{"compound": "PbSc2TiO6", "space_group": "R32", "system": "at 6 GPa", "method": "r2SCAN", "mean electron effective mass [electron masses]": 1.85}
{"compound": "Bi2Se2Te", "system": "sheet", "method": "rSCAN", "mean electron effective mass [electron masses]": 0.11}
{"compound": "hafnium titanium oxide HfTi3O8", "space_group": "#71", "system": "+1.2% biaxial strain in the (001) plane", "method": "PBE", "remark": "doubtful", "mean electron effective mass [electron masses]": 1.09}
{"compound": "HfSSe", "system": "sheet", "method": "MS2", "remark": "doubtful: the k-points may have missed a band edge, or a crossing of bands", "mean electron effective mass [electron masses]": 1.02}
{"compound": "lead bismuth selenide Pb7Bi4Se13", "space_group": "#12", "system": "+0.5% uniaxial strain along [100]", "method": "LDA", "mean electron effective mass [electron masses]": 0.12}
{"compound": "Cd2SnGeO6", "space_group": "R3", "method": "r2SCAN", "mean electron effective mass [electron masses]": 0.17}
{"compound": "Se (selenium)", "space_group": "#152", "system": "+3% biaxial strain in the (0001) plane", "method": "PBE+D3(BJ)", "mean electron effective mass [electron masses]": 0.15}
{"compound": "BaHfO6SnSr", "space_group": "#47", "system": "+0.8% uniaxial strain along [010]", "method": "LDA", "mean electron effective mass [electron masses]": 0.35}